## homogeneous gas-phase ligand-transfer reaction [Ni(allyl)(Cp)] + GeH4 → [NiH(Cp)] + GeH3CH2CHCH2
r2SCAN-D4//ωB97X-D3(BJ) results
remark: not checked against measurements; the saddle lies below the separated products
Δ‡H at 298 K (triplet PES, referenced to separated reactants): 131.6 kJ mol⁻¹

## amorphous Al2O3 with 7.2 OH groups/nm², N atom (in C11H24N3Zr; bonded to H, 2 C and Zr; donating an H bond to O) of reacted ZrCp(NMe2)3 (turned into C11H24N3Zr (with H from the slab, on O)), coverage 0.45 per nm²
r2SCAN ΔSCF on r2SCAN+rVV10 geometries results
remark: not checked against measurements; one small patch, and a learned potential made the glass; the surface is metastable, as it has a lower form; other products may be lower
nitrogen 1s core-level binding-energy shift relative to gas-phase CpZr(NMe2)3 N bonded to 2 C and Zr, averaged over 3 atoms: 1.99 eV
initial-state part of the N 1s shift (relative to N bonded to 2 C and Zr in gaseous ZrCp(NMe2)3, a mean over 3 such atoms): 2.13 eV
final-state (screening) part of the N 1s shift (relative to N bonded to 2 C and Zr in gaseous ZrCp(NMe2)3, a mean over 3 such atoms): -0.14 eV

## Co (cobalt) in P63/mmc, P diffusing interstitially, ferromagnetic, in the fastest direction, within the (001) plane
r2SCAN + harmonic transition-state theory on rescaled RPBE geometries and vibrations results
remark: not checked against measurements; this functional tends to overestimate metals' moments; most of the impurity would be trapped at vacancies, so a measured diffusivity would be lower
common logarithm of the diffusion constant in m² s⁻¹ at 100 °C: -10.1
common logarithm of the diffusion constant in m² s⁻¹ at 400 °C: -8.6
common logarithm of the diffusion constant in m² s⁻¹ at 800 °C: -7.8
apparent activation energy of the diffusion coefficient at 400 °C: 0.27 eV
base-10 logarithm of the Arrhenius prefactor for diffusion in m²/s at 400 °C: -6.5

## defect complex of an oxygen vacancy and an added nitrogen atom near the a-SiO2/a-InGaZnO4 heterointerface, 2.2 Å into the amorphous InGaZnO4 from interface 2
DFT-r2SCAN results
remark: one site in one model; the defect moves or rebonds away from this site; an unsure charge correction; a lower structure may be missing; not checked against measurements
energy released on binding a free N atom, with the Fermi level at the conduction-band minimum of amorphous InGaZnO4: 4.24 eV

## bare Mo(110) surface, band of the twist of NH2 bonded to two Mo (one mode per cell) at the reacting site before the step NH2* → NH* + H* (earlier: NH2 is adsorbed alone), 1.1 nm² cell
rev-vdW-DF2 results
remark: such values missed their lab check in r2SCAN+rVV10
ω_harm: 623 cm-1

## GaAs (gallium arsenide), O–H complex (O(As)–H(i)), net spin 1 μB at charge +1 and 0 μB at charge 0, in a metastable form at charge 0
DD-r2SCAN results
remark: one charge is never the lowest (negative U); it has rearranged away from the named sites
total mass-weighted distortion ΔQ (+1/0): 9.77 amu^½ Å
maximum ionic displacement between the +1 and 0 charge states: 0.77 angstrom

## gaseous CH3CCl3, name: 1,1,1-trichloroethane
binary-encounter-Bethe (BEB) theory on G0W0 levels//ωB97X-D3(BJ) results
remark: not checked against measurements
electron ionization (EI) cross-section peak energy: 71 eV

## CH2CNH adsorbed on Ni/Si-terminated NiSi(010) (axes b < a < c)
detailed balance with unit sticking on RPBE//rev-vdW-DF2 results
remark: the same calculation in rev-vdW-DF2 missed its lab check on binding energies
log10(k_des/s⁻¹) at 200 °C: -1.0
log10(k_des/s⁻¹) at 300 °C: 2.4
log10(k_des/s⁻¹) at 400 °C: 4.7

## amorphous multicomponent oxide with In, Ga and Zn cations in a mole ratio of 1:3:2, Ga atom (bonded to 4 O; 3.67 Å from the defect) at an O vacancy holding one H (charge +1; as H on metal; the missing O was bonded to 1 Ga and 3 Zn; nearest metals Zn at 1.9 Å, Zn at 1.9 Å, Ga at 2.4 Å, Zn at 3.0 Å and Ga at 3.4 Å)
DFT-r2SCAN results
remark: such values missed their lab check; a learned potential made the glass
⁷¹Ga quadrupole coupling constant (C_Q): -20.7 MHz
EFG asymmetry parameter η: 0.89

## gaseous MgEt(OH), name: ethyl(hydroxo)magnesium
binary-encounter-Bethe (BEB) theory on G0W0 levels//ωB97X-D3(BJ) results
remark: not checked against measurements
rate coefficient for ionization by electron impact (Maxwell–Boltzmann distribution, k_BT_e = 2 eV): 4e-16 m³/s
rate coefficient for ionization by electron impact (Maxwell–Boltzmann distribution, k_BT_e = 3 eV): 3e-15 m³/s
rate coefficient for ionization by electron impact (Maxwell–Boltzmann distribution, k_BT_e = 5 eV): 1.8e-14 m³/s
rate coefficient for ionization by electron impact (Maxwell–Boltzmann distribution, k_BT_e = 10 eV): 8.6e-14 m³/s

## (0001)-oriented SiC (4H polytype) with one OH bonded to each uppermost silicon atom, band of the antisymmetric Mo-O stretch of O bonded to Mo (mixed with the Si-O stretch of O bonded to Mo and Si; one mode per cell) at the reacting site after the step O-H* + MoO2Cl2 → O-MoO2Cl* + HCl, 1.0 nm² cell
rev-vdW-DF2 results
remark: an idealized termination; the product may have lower forms
ω_harm: 953 cm-1

## Ti5Si3 (pentatitanium trisilicide) in P63/mcm, Be diffusing by the vacancy mechanism, on Ti's site, paired with a vacancy of Ti
PBEsol on r2SCAN geometries results
remark: the same calculation in r2SCAN missed its lab check; an upper bound
extrinsic diffusion activation energy (fixed vacancy concentration): 2.39 eV

## amorphous In-Ga-O with In:Ga = 1:2, O atom (bonded to 2 In and 1 Ga at 1.93 to 2.16 Å), defect-free, quenched sample 6
LAK on r2SCAN geometries results
remark: such values missed their lab check; a learned potential made the glass
electric quadrupole coupling constant C_Q of the O-17 nucleus: 3.29 MHz

## InAl3As4 in P-43m, Te on As's site, an ordered alloy
DFT-r2SCAN results
QTAIM charge of the Te atom with the defect in the +1 charge state: -1.27 e

## monoclinic hafnia in P21/c, Sc–vacancy complex (Sc(Hf)–Va(O)), on the O site with 3 Hf neighbours at a mean 2.08 Å, net spin 0 μB at charge +1 and 1 μB at charge 0, in a metastable form at charge 0
DFT-HSE06 results
total mass-weighted distortion ΔQ (+1/0): 3.30 amu^½ Å
maximum ionic displacement between the +1 and 0 charge states: 0.25 angstrom

## (101) surface of α-cristobalite SiO2 with 4.9 Q³ silanols/nm², band of the rock of CH3 bonded to Si (the 3rd highest in wavenumber of 4 such; one mode per cell) at the reacting site after the step O-H* + SiMe3Cl → O-SiMe2Cl* + CH4, 1.6 nm² cell
r2SCAN+rVV10 results
remark: the product may have lower forms
share of the assigned vibration in the band: 78 %